compound & symmetry & functional & remark & result \\
\hline
RuPt$_{2}$AgAu$_{4}$ & #166 & DFT (r2SCAN) & - & ρ$_{calc}$ 17.26 g/cc; mean nearest-neighbor separation 2.771 Å; length of lattice vector a 4.554 Å; unit-cell edge length c 22.28 Å; average nearest-neighbor distance at the 8-coordinate Au site 2.788 Å \\
CoAg$_{4}$Cu$_{3}$ & #156 & PBEsol+DMFT & - & calculated electronic band gap 0.00 eV \\
Ti$_{2}$Cu$_{3}$ & #139 & HISS & doubtful: the k-mesh, or the interpolation on it, may be too coarse & magnetization M 0.39 μ_B/atom \\
BaPdRhGe$_{2}$ & #22 & DFT (LDA) & - & electronic density of states near the Fermi level (within about 0.4 eV) 0.576 states/eV per atom \\